- rearranged amorphous Si3N4 with NH2 and NH groups, one impact of a neutral 25 eV Ne atom, incident normal to the surface, aimed at a point 0.1 Å from the highest Si atom, on a line 0.60 Å from H 0.7 Å above the top and 0.66 Å from N at the top, slab at 0 K, depths below the host's highest atom, with negative values above it: r2SCAN molecular dynamics (remark: one trajectory, not a mean; a learned potential made the glass) depth of the projectile (at 27.4 fs) -0.39 Å, depth of the projectile (at 36.4 fs) -0.04 Å, depth of the projectile (at 48.4 fs) -0.07 Å, depth of the projectile (at 59.7 fs) -0.33 Å, depth of the projectile (at 70.5 fs) -0.63 Å, depth of the projectile (at 80.2 fs) -0.90 Å
- initially clean buckled-dimer Si(100)-p(2×2) with 13.5 F atoms added per nm², one impact of a neutral 25 eV H atom, target at 0 K, bombarded at normal incidence, line of incidence 0.72 Å from F (1.0 Å above the surface) and 1.81 Å from Si (0.2 Å deep), depth zero at the highest host atom, negative on the vacuum side: r2SCAN molecular dynamics (remark: the slab is thin for this impact; one trajectory, not a mean) depth of the projectile (at 5.7 fs) -0.01 Å, depth of the projectile (at 6.6 fs) 0.60 Å, depth of the projectile (at 12.5 fs) 4.37 Å, depth of the projectile (at 15.4 fs) 4.79 Å, depth of the projectile (at 25.3 fs) 7.24 Å, depth of the projectile (at 34.7 fs) 9.30 Å